First-principles data

When AgGe2Zr (space group P4/nmm, tetragonal) is calculated with DFT-PBEsol, the heat of formation is -0.47 eV atom⁻¹.
When Mg2SnSe4 (space group Fd-3m) is calculated with DFT-HSE06 (remark: doubtful: it includes the strain energy of another functional's geometry), the heat of formation is -0.93 eV atom⁻¹.
We ran DFT (LDA) on Ga2STe2 (space group Imm2, orthorhombic) and found that its electron band mass is 0.15 m_0.
When Pb4H6Cl10Si4 (space group P-1) (-1.2% uniaxial strain along [100]) is calculated with rVV10, the calculated smallest direct gap is 1.903 eV.
We ran PET-MAD-S 1.6 (machine-learned potential) on Ga2MgPd5 (space group I4/mmm, tetragonal) and found that its heat of formation is -0.65 eV atom⁻¹.
When Y3Ir (space group Cmcm) is calculated with DFT-PBEsol (remark: doubtful: the average over energy may be far from the value at the Fermi level itself, and can even change the other way), the DOS near EF (about ±0.2 eV) is 1.196 states/eV per atom.
We ran DFT-r2SCAN on Cr3Ge2V3 (space group Pmm2, orthorhombic) (+1.5% [010]/[001] shear strain) and found that its DOS near EF (about ±0.2 eV) is 0.458 states/eV per atom, its E_strained − E_unstrained is 1.013 meV per atom and its shear stress τ is 1.745 GPa.
We ran MVS on AsCu3Se4 (space group P-43m, cubic) (uniaxial strain ε = -3% along [001]) and found that its DOS near EF (about ±0.2 eV) is 0.302 states/eV per atom.
When Ge3Se3SnTe (space group Amm2, orthorhombic) ((100) plane strained biaxially by -1%) is calculated with mBJ, the median optical excitation energy is 1.946 eV.
We ran optB86b-vdW on CH2ClI (space group Pna21) and found that its calculated bandgap is 3.40 eV.
When Al4CoCu2 (space group C2/m, monoclinic) is calculated with r2SCAN+rVV10, the mean atomic volume is 13.1 Å3/atom.
We ran MS2 on Ga4NP3 (space group P3m1) (at 6 GPa) and found that its calculated bandgap is 0.00 eV.